DFT (PBEsol) run on Ca/Sn co-substituted wurtzite AlN with cation-site fractions of 4.17% Ca and 4.17% Sn, cell and ions relaxed to zero stress, single Al₄₄Ca₂Sn₂N₄₈ SQS cell (remark: not checked against measurements) finished: a = 3.155 Å, c-axis lattice parameter = 5.038 Å
DFT (PBEsol) run on rutile TiO₂ supercell (16 formula units) with 1 Mg substituting for Ti and 2 F for O, lowest-energy configuration found, relaxed to zero stress, space group Cm, parent rutile axes with a ≤ b (remark: not checked against measurements) finished: lattice constant a = 4.608 Å, b-axis length = 4.608 Å, c-axis lattice constant = 2.945 Å, Vf.u. = 31.27 Å³, greatest deviation of any interaxial angle from 90° = 0.6 deg